Calculated properties

compound, symmetry, case, functional, remark, formation energy [eV]
skippenite (Bi2Se2Te), R-3m, "neutral bismuth-on-selenium antisite, 35-atom cell, from the pure elements", PET-OMat-S+D3(BJ) (machine-learned potential), -, 1.1
Ga2TeSe, P63mc, "neutral Ga-on-Te antisite, 32-atom cell, from the pure elements", PBE+D3, doubtful: it includes the strain energy of another functional's geometry, 1.9
PbGeC2, P-4m2, "neutral hydrogen interstitial, 32-atom cell, from the pure elements", PET-OMat-S (machine-learned potential), -, 0.7
ordered HgS0.5Te0.5, P-4m2, "neutral mercury-on-tellurium antisite, under -0.5% of biaxial strain in the (001) plane, 32-atom cell, from the pure elements", SevenNet-0 (machine-learned potential), -, 0.6
AlAgLi2, F-43m, "neutral vacant lithium site (next to 4 Ag and 4 Li), 32-atom cell, from the pure elements", DFT-PBE, doubtful: it includes the strain energy of another functional's geometry, 1.2
B2 IrAl, Pm-3m, "neutral H interstitial, 32-atom cell, Al-rich", optB88-vdW, doubtful: it includes the strain energy of another functional's geometry, 1.8
TaHfC2, P-6m2, "neutral C vacancy (next to 3 Hf and 2 Ta), 32-atom cell, from the pure elements", optB88-vdW, doubtful: it includes the strain energy of another functional's geometry, 2.1
ordered In0.5Ga0.5Te, P-6m2, "neutral vacant gallium site, 32-atom cell, from the pure elements", DFT (LDA), doubtful: it includes the strain energy of another functional's geometry, 2.0
zirconium triselenide, P2_1/m, "neutral vacant zirconium site, 32-atom cell, Zr-rich", PBE+D3(BJ), -, 6.7
ordered In0.6Ga0.4P0.4As0.6, R3m, "neutral vacant gallium site (next to 1 As and 3 P), 30-atom cell, from the pure elements", PBEsol+D3(BJ), doubtful: it includes the strain energy of another functional's geometry, 3.1
InAl2P3, P3m1, "neutral Al-on-P antisite (next to 1 Al and 3 In), 24-atom cell, from the pure elements", SevenNet-0 (machine-learned potential), -, 2.1
ordered W0.5Mo0.5Ge0.5Si1.5, Amm2, "neutral vacant tungsten site, 36-atom cell, from the pure elements", PET-OMat-S (machine-learned potential), -, 3.1